Calculated properties

[r2SCAN+rVV10 with HSE06 band edges] monoclinic ZrO2(11-1) covered by orthorhombic V3B4(112) (remark: this method failed a lab check: a barrier's change between two metals on one substrate): n-type SBH = 1.39 eV, p-type SBH = 3.81 eV
[dielectric-dependent PBE0] amorphous Ti0.6Si0.4O2 on GaN (remark: a learned potential made the glass): calculated energy gap of the insulator = 6.119 eV
[r2SCAN+rVV10] Cr(110) on top of corundum-type Al2O3(11−20): metal–substrate distance = 1.70 Å
[r2SCAN+rVV10] Mo(110) on top of anatase-type TiO2(001) (remark: this method failed a lab check: a work of adhesion's change between two substrates): interface separation energy = 2.18 J m⁻², adhesion work (no more than twice the surface energy of the metal) = 2.18 J m⁻², contact angle = 111 degrees
[r2SCAN+rVV10] rhombohedral Bi2Te2Se(0001)/rhombohedral MgAl2Se4(0001) interface: work of separation per unit area = 0.19 J m⁻², minimum distance across the interface d_min = 3.79 Å, interfacial dipole energy = 0.07 eV
[r2SCAN+rVV10] cubic Co(110)/cubic Th3P4(110) interface (remark: this method failed a lab check: work of separation): work of separation per unit area = 2.86 J m⁻²
[r2SCAN+rVV10] Fm-3m LuS(100) on P6/mmm Li3N(10-10): minimum distance across the interface d_min = 2.38 Å, interfacial dipole energy = 1.42 eV
[r2SCAN] ZrW2 on Si(001): interface energy E_int = -0.07 J m⁻²